DFT results

Within transition-state theory on r²SCAN+rVV10 (no better than guessing on published processes), the initial uptake of bis(cyclopentadienyl)dihydridomolybdenum with no inhibitor on bare TiN(100) surface versus an amorphous SiO2 surface with 4.1 OH per nm² (precursor pressure at the surface 10 Pa) (remark: this method missed its lab check on sticking probabilities; first steps on ideal surfaces, not a film's selectivity; one patch of a glass that a learned potential made; the limits are for a further step that takes 1 s or no time; the slab has a lower form; this approach missed its lab check on selectivity; uptake on SiO2 may be too high; uptake on TiN(100) may be too high) is found to have a log₁₀ of uptake rate on TiN(100) over SiO2 (lower limit, 150 °C) of 0.0, a log₁₀ of uptake rate on TiN(100) over SiO2 (lower limit, 250 °C) of 4.7, an upper bound on log10(r_TiN(100)/r_SiO2) at 150 °C of 7.5 and an upper bound on log10(r_TiN(100)/r_SiO2) at 250 °C of 6.9.